| crystal | symmetry | system | measured | functional | remark | result |
|---|---|---|---|---|---|---|
| BiFeO₃ | R3m | - | BiFeO3 (perovskite): saturation moment per atom = 0.01 μB (in a saturating field, 5 K, weak ferromagnetism of canted antiferromagnet, epitaxial film, SQUID magnetometry) | revPBE | - | magnetic moment 0.7 μB/atom |
| hcp Mg | P6₃/mmc | at 1.5 GPa | - | DFT (PBE) | - | change in volume -3.792 % |
| CaTiO₂Se | Pmm2 | - | - | HSE03 | - | theoretical smallest direct gap 2.491 eV |
| SnSSe | - | freestanding sheet | - | HSEsol | doubtful | electron affinity 5.2 eV |